We ran r2SCAN meta-GGA on substitutional W on Ru sites at the Σ3 (112)[1-10] STGB in CsCl-structured RuAl (1.15 solute atoms per nm²) and found that its shortest W-Ru distance is 2.40 Å, its shortest W-Al distance is 2.62 Å, its Bader charge of the W solute is -0.21 e and its expansion normal to the boundary, relative to the clean one is 0.02 Å.
We ran r2SCAN meta-GGA on W guest atoms at the symmetric (11-21)[1-100] tilt boundary of hcp Ru (substituting for Ru, 4.77 solute atoms per nm²) and found that its shortest W-Ru distance is 2.53 Å, its Bader charge of the W solute is 0.90 e and its expansion normal to the boundary, relative to the clean one is 0.04 Å.